Computed values

Crystal & Space group & Theory & Remark & Magnetic moment [μB/atom] \\
\hline
HoTeF & R-3m & r2SCAN+rVV10 & 4f moments left out & 0.00 \\
Cu4NiO5 & I4/m & r2SCAN meta-GGA & - & 0.00 \\
Mg2Fe2O5 & Cmcm & r2SCAN+rVV10 & - & 0.00 \\
Ni2AlGeSi2 & R3m & r2SCAN meta-GGA & - & 0.00 \\
Hf5Si3 & P63/mcm & r2SCAN meta-GGA & - & 0.00 \\
Zr2BrCl3 & Pnma & HSEsol & - & 0.00 \\
Ba2CeZrO6 & C2/m & r2SCAN meta-GGA & - & 0.00 \\
CaCo2O4 & P21/m & r2SCAN+rVV10 & - & 0.00 \\
NaCaAs & Pnma & r2SCAN+rVV10 & - & 0.00 \\
TaNbC & P213 & DFT (PBE) & - & 0.00 \\
RhPd3Zn4 & Im-3m & r2SCAN meta-GGA & - & 0.00 \\
AlSbI6 & P-1 & DFT (PBE) & - & 0.00 \\
NaMn2AsTe & I4mm & r2SCAN+rVV10 & - & 0.00 \\
BaSO4 & I41/amd & DFT (PBE) & - & 0.00 \\
SrHgCdF6 & Imm2 & r2SCAN+rVV10 & - & 0.00 \\
Cs2LiFe(CN)6 & Fm-3m & r2SCAN+rVV10 & the magnetic order is undecided & 0.06 \\
BiI3-type ErI3 & - & optB86b-vdW & 4f moments left out & 0.00 \\
PdSb2 & Pa-3 & DFT (PBE) & - & 0.00 \\
Be2Al & P63/mmc & r2SCAN meta-GGA & - & 0.00 \\
Li2BaSi2N4 & P2/m & HSE06 hybrid DFT & - & 0.00 \\
Li5SrO2N & P63/mmc & r2SCAN meta-GGA & - & 0.00 \\
Mg2NBr & R-3m & r2SCAN+rVV10 & - & 0.00 \\
CsBa2Co2F9 & R3m & r2SCAN meta-GGA & - & 0.00 \\
LiNbIrGa & F-43m & r2SCAN meta-GGA & - & 0.00 \\
Sr2NiOsO6 & I4/m & r2SCAN meta-GGA & - & 0.40 \\
LaMn4Al8 & I4/mmm & r2SCAN meta-GGA & - & 0.00 \\
NaTl2AlF6 & Fm-3m & r2SCAN+rVV10 & - & 0.00 \\
ordered K0.8Na0.2AlTe2 & I-4 & HSEsol & - & 0.00 \\
PbIBr & Pnma & HSEsol & - & 0.00 \\
CoVO4 & P2/c & r2SCAN+U+rVV10 & - & 0.00 \\
KCuMnTe2 & P4/nmm & r2SCAN meta-GGA & - & 0.00 \\
TiNiGa & P-62m & r2SCAN meta-GGA & - & 0.10 \\